Calculated properties

thermal ALD of Ru on Ru(10-11) from Ru(cymene)(chd), then O3, then H2, doses: 10 Pa for 2 s then 100 Pa for 10 s then 100 Pa for 10 s, with 5 s purges, chd: 1,3-cyclohexadiene, cymene: p-cymene by a mean-field microkinetic model on r2SCAN+rVV10//rev-vdW-DF2 (worse than guessing on published processes) (remark: this model missed its lab check; the model has no sink for the precursor's carbon, so any that stays limits growth; saturation is unsure, as dense layers rebuild the surface; no growth of Ru; that may be false, as this functional puts deposition too far uphill; a gap in growth may be false, as a full layer can jam in the model) => net areal density of Ru atoms added per cycle at 200 °C 0.017 atoms/nm²